Within rev-vdW-DF2, the reaction Ir(CH2CHCHCH2)(Cp)* → Ir(cyclo[CCHCHCHCH])(CH2CHCHCH2)* + H* on Ir(100) (remark: this method missed its lab check) is found to have an activation barrier relative to the adsorbed reactant of 0.65 eV and an E_a,app (from the gas-phase reactant) of -0.84 eV.
An O atom (bonded to 2 In and 2 Zn; 3.56 Å from the defect) at interstitial H (charge -1; as a hydroxyl; nearest metals In at 2.3 Å, In at 2.5 Å, Zn at 2.5 Å, Zn at 2.6 Å and Zn at 2.7 Å) in amorphous In-Ga-Zn oxide (In:Ga:Zn = 2:1:3) was studied in DFT-r2SCAN (remark: such values missed their lab check; a learned potential made the glass; metals trap two of the electrons, and in HSE06 such forms are almost never as stable as charge +1), where its oxygen-17 quadrupolar coupling C_Q equals 3.25 MHz and its asymmetry η_Q of the quadrupole coupling tensor equals 0.26.
Within RPBE//rev-vdW-DF2, Co(iPr-amd)2 adsorbed on Si-terminated CoSi2(111) precovered with 6.1 H per nm² (1.49 nm² cell, iPr-amd: N,N'-diisopropylacetamidinate) (remark: the same calculation in rev-vdW-DF2 missed its lab check on clean surfaces; may be bound too weakly, as this method favours another spin) is found to have an energy of adsorption (negative = exothermic) of 1.62 eV and a shift in adsorption energy vs. the clean surface (positive if weaker) of 0.75 eV.
The reaction P(SiH3)3(g) + Cl* → P(SiH3)2* + SiH3Cl(g) (exchange with a surface group; the two bonds swap partners) at a surface Si atom on Cl/Si(001)-(2×1) surface (2.36 nm² cell) was studied in HSE06-D3(BJ)//r2SCAN+rVV10 with a ωB97M-V cluster correction (remark: not checked against measurements; includes a rearrangement after desorption), where its overall energy barrier including desorption (largest rise from any state to a subsequent one) equals 1.34 eV.
Within ωB97X-D3(BJ), the transition structure for formation of Ta(C₂H₅)(CH₃)₂Cl₂ and Zn(C₂H₅)(CH₃) via gas-phase ligand exchange of Ta(CH₃)₃Cl₂ with Zn(C₂H₅)₂ (singlet path, step 2 of 2) is found to have a r_Zn–C (bond formed during the reaction) of 2.12 Å and a Mayer bond order of the Zn–C bond formed in the reaction of 0.53.
Within DFT-r2SCAN, solute Au atoms in cubic trimolybdenum silicide (Pm3̄n) (rich limits set by the pure elements or spontaneous vacancies, ignoring other compounds) (remark: not checked against measurements) is found to have an equilibrium interstitial diffusion activation energy Q in the Mo-rich limit, measured from its lowest-energy site of 8.23 eV and an equilibrium interstitial diffusion activation energy Q in the Si-rich limit, measured from its lowest-energy site of 6.91 eV.
Within DFT-HSE06, the (100) twin boundary in monoclinic HfO₂ with Y substituted on a Hf site (charge -1, one solute atom per 1.10 nm²) (remark: not checked against measurements; no finite-size charge correction) is found to have a segregation energy at the most stable site, relative to a substitutional site in bulk HfO₂ (negative = favorable segregation) of -0.07 eV.
N at a vacancy trap on the Mo sublattice of orthorhombic dimolybdenum carbide (Pbcn) (N next to 5 Mo, host C displaced off the lattice sites, including the vacancy's formation, N taken from N2 gas, removed Mo referred to the pure element) was studied in DFT-r2SCAN (remark: not checked against measurements), where its energy of solution ΔE_sol (ZPE not included) equals 2.13 eV and its E_sol (with ZPE) equals 2.15 eV.